DFT results

According to r2SCAN, Co1 Pd2 Ti1 [P4/mmm, no. 123] has a mean Ti Bader volume of 9.4 Å3, a mean Co Bader volume of 12.5 Å3 and a mean Pd Bader volume of 16.7 Å3.